PbTiO<sub>3</sub> with the perovskite structure, (001) film at +1% biaxial strain, space group Amm2 / r²SCAN+rVV10 (remark: not checked against measurements) / ⟨Pb–X⟩ bond length 2.687 Å / minimum bond length around Pb 2.422 Å / effective coordination number (ECoN) of Pb 9.1 / maximum atomic displacement of Pb relative to its ideal position 0.40 Å / ⟨Ti–X⟩ bond length 1.923 Å / minimum bond length around Ti 1.837 Å